Computed values

## MgZnSe2 (P-4m2), Re on Zn's site, an ordered alloy
HSE results
lowest stable net charge: 0.00 e

## a-InGaZnO (In:Ga:Zn = 2:3:1), O atom (neighbours Ga at 1.82 Å (which has 5 O), Ga at 1.86 Å (5 O), In at 2.07 Å (5 O); 3.01 Å from the defect) at an O vacancy (charge 0; the missing O was bonded to 1 In and 2 Ga; nearest metals Ga at 1.6 Å, Ga at 1.6 Å, In at 2.3 Å, Ga at 3.5 Å and Ga at 3.8 Å)
r2SCAN with a full core hole results
remark: such values missed their lab check; a learned potential made the glass
O K-edge XAS onset shift vs. the same atom in the defect-free structure: -0.78 eV
O K-edge XAS spectral centroid relative to that of the same atom in the absence of the defect: -0.07 eV

## gas-phase reaction CoCp2 + C6H5OH → Co(OC6H5)Cp + CpH, second reactant: a molecular model of a phenolic hydroxyl; surface modeled: an oxidised carbon mask, or a resist
ωB97M-V//ωB97X-D3(BJ) results
remark: not checked against measurements; the saddle lies below the separated products
ΔH‡(298 K) from separated reactants on the quartet surface: 55.3 kJ mol⁻¹

## gas-phase reaction BF2CH3 + HF → BF3 + CH4
ωB97M-V//ωB97X-D3(BJ) results
κ_Eck at 100 °C for the highest-lying TS: 2.9
κ_Eck at 200 °C for the highest-lying TS: 1.8
κ_Eck at 300 °C for the highest-lying TS: 1.5
κ_Eck at 400 °C for the highest-lying TS: 1.3

## P_Si near the HfO2/Si(001) interface, 3.1 Å inside the Si from interface 1, where its top (001) surface meets HfO2
HISS results
remark: one site in one model; shallow levels aren't counted
thermodynamically stable charge state across the entire band gap of Si: 1 e

## (0001) surface of β-Si3N4 covered by 6.0 NH2 and 6.0 NH per nm², reaction Fe(CO)5 → Fe(CO)4* + CO (neutral ligand's displacement), A = 1.50 nm² per surface cell
transition-state theory on HSE06-D3(BJ)//r2SCAN+rVV10 results
remark: not checked against measurements
log rate (base 10, s⁻¹ per free site) with the gas at 1 Torr as the initial state, at 100 °C: -14.2
log rate (base 10, s⁻¹ per free site) with the gas at 1 Torr as the initial state, at 200 °C: -10.9
log rate (base 10, s⁻¹ per free site) with the gas at 1 Torr as the initial state, at 300 °C: -8.7
log rate (base 10, s⁻¹ per free site) with the gas at 1 Torr as the initial state, at 400 °C: -7.1
log10 of the rate constant in s⁻¹ from the adsorbed state at 100 °C: -8.1
log10 of the rate constant in s⁻¹ from the adsorbed state at 200 °C: -3.6

## ferroelectric orthorhombic HfO2, complex formed by Si substituting for Hf and Sc substituting for Hf, ground-state configuration in each charge state
DD-r2SCAN results
remark: the pair may not be bound; not checked against measurements
charge-state -3 relaxation volume, Fermi level pinned to the valence band edge: 10.6 Å^3
relaxation volume in charge state -3 with the Fermi level at the conduction band minimum: 5.1 Å^3
dE_f/dε_∥ ((001) biaxial strain, tension positive, charge state -3, E_F = E_VBM): -272 meV/%
strain derivative of the defect formation energy under uniaxial tension along [100], charge state -3, Fermi level at the VBM: -21 meV/%

## aqueous conversion of [Ge(C4H5O5)(OH)3] (tetrahedral, singlet, ligand bound by 1 alcohol O, protonated at carboxyl O ×2) to [Ge(C4H4O5)(OH)2(H2O)] (trigonal bipyramidal, singlet, ligand bound by 1 alcohol O and 1 carboxyl O, protonated at carboxyl O), balanced by liquid water; ligand, in any protonation state: L-malate
PBE0-D3(BJ)/SMD//B3LYP-D4 with no outer waters results
remark: not checked against measurements
standard Gibbs free energy change at 25 °C: -10.5 kJ mol⁻¹

## (110) surface of silicon with every outermost atom terminated by a single hydrogen atom, etch step (*Si)(*SiH)2Si• + SF4(g) → (*Si)(*SiH)2SiF + SF3(g) (the dangling bond taking F from SF4), simulation cell of 1.25 nm²
HSE06-D3(BJ)//r2SCAN+rVV10 with a CCSD(T) cluster correction results
remark: not checked against measurements; its electronic state is in doubt
energy of reaction from infinitely separated reactants to surface-bound products prior to desorption: -1.87 eV

## interstitial C near the interface of SiO2 on 4H-SiC(11-20), 6.3 Å into the 4H-SiC from interface 2, bonded to 1 C + 2 Si at charge +2, bonded to 1 C + 3 Si at charge -2
HSE results
remark: one site in one model; this method missed its lab check
(+1/0) charge transition level above the VBM of amorphous SiO2: 3.73 eV
E_CBM(a-SiO2) − ε(+1/0): 3.74 eV
thermodynamic transition level ε(0/-1) relative to the 4H-SiC valence band maximum: 2.34 eV
thermodynamic charge-transition level ε(0/-1) below the conduction-band minimum of 4H-SiC: 0.79 eV
(0/-1) charge transition level above the VBM of amorphous SiO2: 4.48 eV
E_CBM(a-SiO2) − ε(0/-1): 3.00 eV

## rhombohedral BaTiO3, K substituting for Ba
HSE results
d_NN(K–O) at q = +1: 2.54 angstrom
off-center displacement of K (charge state +1): 0.12 angstrom
d_NN(K–O) at q = -1: 2.79 angstrom
off-center displacement of K (charge state -1): 0.02 angstrom

## amorphous Al2O3 on monolayer MoS2, O dangling bond (backed by two Al) (charge -1; 1.1 Å into the amorphous Al2O3 from the interface; nearest its centre are O at 0.0 Å, Al at 1.7 Å and Al at 1.7 Å) in a stack
PBEsol on HSE06+D3(BJ) geometries results
remark: atoms' shifts narrowly missed their lab check; one small model of the interface; includes a wider rearrangement of the stack
defect-induced initial-state S 2p binding-energy shift averaged over 2 atoms 3.2 Å from the defect center: -0.25 eV
defect-induced initial-state Al 2p CLS of a single atom at 3.3 Å from the centre of the defect: -0.35 eV
defect-induced initial-state O 1s CLS of a single atom at 3.4 Å from the centre of the defect: -0.61 eV

## polar orthorhombic (Pca21) ZrO2, clamped to the polar phase's (011) plane at -2% biaxial strain, in its own lowest orientation
r2SCAN+rVV10 results
remark: not checked against measurements
calculated E_gap: 4.46 eV

## amorphous As2Se3, reaction Se-Se + H2O → Se-OH + H-Se of one molecule with one Se-Se bond, at one 2.46 Å bond picked for a low transition state, with the attacked Se bonded to 1 As and 1 Se, and the leaving Se to 1 As and 1 Se at an angle of 80° to the bond
rev-vdW-DF2 on r2SCAN+rVV10 geometries results
remark: the same calculation in r2SCAN+rVV10 missed its lab check on reaction energies; a learned potential made the glass
ΔE_r with respect to the isolated gas molecule and the empty glass host (exothermic if < 0): 0.96 eV

## amorphous Al2O3 with 7.2 OH per nm², Cl atom (bonded to Nb; one of 5 alike) of intact adsorbed NbCl5, coverage 0.90 per nm²
HSE06 ΔSCF on r2SCAN+rVV10 geometries results
remark: not checked against measurements; one small patch, and a learned potential made the glass; the surface is metastable, as it has a lower form
E_B(Cl 2p3/2) minus mean E_B of the 5 Cl bonded to Nb in gaseous NbCl5: -1.74 eV

## interstitial H near the interface of non-crystalline SiO2 on β-Ga2O3(-201), 1.5 Å inside a-SiO2 from interface 2, coordinated by 1 O (q = +1) or 1 Ga (q = -1)
HSE results
remark: one site in one model; this method missed its lab check
(+1/-1) CTL referenced to the VBM of β-Ga2O3: 3.73 eV
transition level below conduction band of β-Ga2O3 (+1/-1): 0.46 eV
(+1/-1) charge transition level above the VBM of amorphous SiO2: 4.14 eV
E_CBM(a-SiO2) − ε(+1/-1): 3.33 eV